Simulation summary

We ran RPBE on r2SCAN geometries on Mn_i migration in hexagonal vanadium aluminum carbide in No. 194 and found that its magnetic moment of Mn (at the transition state) is 2.21 μB.